{"compound": "Si(001)-(2×1):Cl", "system": "reaction GeH2(g) + Cl* → GeH2Cl* (insertion in a surface bond) at a surface Ge atom next to Si, 2.36 nm² cell", "method": "transition-state theory on ωB97M-V//r2SCAN+rVV10 with a CCSD(T) cluster correction", "remark": "not checked against measurements; a barrierless path may exist", "log₁₀ of the first-order rate constant for reaction from the adsorbed state, in s⁻¹, at 800 °C": 11.7, "log₁₀ of the first-order rate constant for reaction from the adsorbed state, in s⁻¹, at 1000 °C": 11.8}
{"compound": "H-terminated Si(111) (one H per surface Si atom)", "system": "etch step (*Si)GeHCl2 → *SiH + GeCl2(g) (GeCl2 leaving), 1.15 nm² cell", "method": "transition-state theory on RPBE//r2SCAN+rVV10", "remark": "r2SCAN+rVV10 missed its lab check on barriers", "log10 rate constant for passage through the transition state (s⁻¹, T = 25 °C)": -10.8, "log10 rate constant for passage through the transition state (s⁻¹, T = 250 °C)": -0.7, "log10 rate constant for passage through the transition state (s⁻¹, T = 600 °C)": 4.7}
{"compound": "hydroxylated low-cristobalite SiO2(101) with 4.9 non-geminal silanols per nm²", "system": "etch step (*NH)(*O)2SiF + HF(g) + H2O(g) → (*O)2SiF2···*NH2 + H2O(g) (HF adding across the Si-N back bond, with H2O as the proton's relay; NH in place of one of the site's O neighbours), 1.63 nm² cell", "method": "transition-state theory on rev-vdW-DF2//r2SCAN+rVV10", "remark": "r2SCAN+rVV10 missed its lab check on barriers", "log10 of the first-order rate constant in s⁻¹ for reaction of the adsorbed reactant at 25 °C": -3.6, "log10 of the first-order rate constant in s⁻¹ for reaction of the adsorbed reactant at 250 °C": 2.8, "log10 of the first-order rate constant in s⁻¹ for reaction of the adsorbed reactant at 600 °C": 6.2}